Computed values

We ran SevenNet-0 (machine-learned potential) on TiTaCo2Ge2 (P4mm) (remark: doubtful: it relaxed to a cell whose proportions differ from the given one's by over 8%; without LO-TO splitting) and found that its highest phonon wavenumber at q = 0 (without LO–TO splitting) is 258 cm^-1.